crystal  symmetry  system  method  remark  result  experimental value
rhombohedral Ti2CSi  R-3m  ε_biax = +0.75% in the (10-10) plane  GGA-PBEsol  -  density of states within about 0.2 eV of the Fermi level 0.484 states/eV per atom; mean Fermi velocity 3.970 10⁵ m/s; energy relative to the unstrained cell 1.612 meV/atom; mean in-plane stress, positive in tension 2.527 GPa  -
4H-Ag  -  -  r2SCAN+rVV10  -  density of states within about 0.2 eV of the Fermi level 0.263 states/eV per atom; mean Fermi velocity 14.17 10⁵ m/s  -
anti-CdI2-type Ti2O  P-3m1  -  GGA-PBE  -  density of states within about 0.2 eV of the Fermi level 0.367 states/eV per atom; mean Fermi velocity 3.755 10⁵ m/s  -
trigonal Co2ZrSi6  P-3m1  -  TPSS  -  density of states within about 0.2 eV of the Fermi level 0.301 states/eV per atom  -
orthorhombic ZrSb2  Fddd  -  r²SCAN  -  density of states within about 0.2 eV of the Fermi level 0.615 states/eV per atom  -
TaTi3Si4  Pmmm  +1.2% biaxial strain in the (100) plane  GGA-PBEsol  -  density of states within about 0.2 eV of the Fermi level 0.562 states/eV per atom  -
cubic TiMoCo4  F-43m  uniaxial strain ∥ [111]: +1.5%  GGA-PBE  -  density of states within about 0.2 eV of the Fermi level 1.753 states/eV per atom  -
cubic LaScIr4  F-43m  -  optB88-vdW  -  density of states within about 0.2 eV of the Fermi level 0.606 states/eV per atom  -
tetragonal SnPb4Ge5  I-4  -  GGA-PBEsol  -  density of states within about 0.2 eV of the Fermi level 0.129 states/eV per atom  -
InAlPI  P4mm  -  SCAN  -  density of states within about 0.2 eV of the Fermi level 0.341 states/eV per atom; mean Fermi velocity 5.876 10⁵ m/s  -
tetragonal VMoC2  P4/mmm  -  GGA-PBE  -  density of states within about 0.2 eV of the Fermi level 0.576 states/eV per atom; mean Fermi velocity 5.268 10⁵ m/s  -
trigonal ZrPtSe4  P-3m1  -  GFN1-xTB (tight binding)  doubtful: it relaxed to a cell whose proportions differ from the given one's by over 8%  density of states within about 0.2 eV of the Fermi level 0.382 states/eV per atom; elastic constant C11 108.0 GPa; elastic constant C12 45.93 GPa; elastic constant C13 40.30 GPa; elastic constant C33 72.59 GPa; elastic constant C44 -11.40 GPa  -
B1 SiC  -  -  GGA-PBE  -  density of states within about 0.2 eV of the Fermi level 0.138 states/eV per atom  -
tetragonal CoRh2NiAl4  I4mm  -  optB88-vdW  -  density of states within about 0.2 eV of the Fermi level 0.442 states/eV per atom  -
Mo2CoS4  C2/m  +1.5% biaxial strain in the (001) plane, other dimensions held  GGA-PBEsol  -  density of states within about 0.2 eV of the Fermi level 0.539 states/eV per atom; energy relative to the unstrained cell 6.070 meV/atom; mean in-plane stress, positive in tension 4.525 GPa  -
TiHfCN  Cm  -  SCAN  -  density of states within about 0.2 eV of the Fermi level 0.299 states/eV per atom  -
orthorhombic Ti3Nb2C2N3  Imm2  ε_biax = -0.75% in the (001) plane  r²SCAN  -  density of states within about 0.2 eV of the Fermi level 0.395 states/eV per atom; energy relative to the unstrained cell 2.282 meV/atom; mean in-plane stress, positive in tension -4.485 GPa  -
Ag2Cu2PF  P4mm  at 20 GPa  PBE+rVV10L  -  density of states within about 0.2 eV of the Fermi level 0.249 states/eV per atom  -
CsCl-type CoAl  -  external pressure of 20 GPa  GGA-PBE  -  density of states within about 0.2 eV of the Fermi level 0.365 states/eV per atom; mean Fermi velocity 3.480 10⁵ m/s  -
Ir2Si3  P-3m1  -  GGA-PBE  -  density of states within about 0.2 eV of the Fermi level 0.235 states/eV per atom  -
Mo3Fe3GaGe  Pm  -  GGA-PBE  -  density of states within about 0.2 eV of the Fermi level 0.703 states/eV per atom; spin polarisation near the Fermi level -0.46 %; largest spin moment on one atom 2.184 μB  -
Ag2Ca2SbAs  Pmm2  -  GGA-PBE  -  density of states within about 0.2 eV of the Fermi level 0.310 states/eV per atom  -
rock-salt TbSe  Fm-3m  -  TPSS  -  density of states within about 0.2 eV of the Fermi level 3.671 states/eV per atom; mean Fermi velocity 0.829 10⁵ m/s; spin polarisation near the Fermi level -90.49 %; largest spin moment on one atom 5.423 μB  ordered moment 7.5 μB (for Tb, 4.2 K)
LaPbAlNbO6  F-43m  -  r²SCAN  -  density of states within about 0.2 eV of the Fermi level 0.535 states/eV per atom  -